Within r²SCAN+rVV10, the reaction PhSH → SPh* + H* (by S-H scission, opening one of the surface's Si-O bonds; PhSH = benzenethiol) on amorphous SiO2 surface with an OH density of 4.1 nm⁻² (1.45 nm² surface unit cell) (remark: one patch of a glass that a learned potential made; the slab has a lower form) is found to have a dTS(H–O) of the bond formed in the reaction of 1.29 Å, a dTS(S–Si) of the bond formed in the reaction of 2.37 Å, a dTS(S–H) of the bond cleaved in the reaction of 1.56 Å, a dTS(O–Si) of the bond cleaved in the reaction of 1.87 Å and a TS imaginary frequency (lower bound) of 937 1/cm.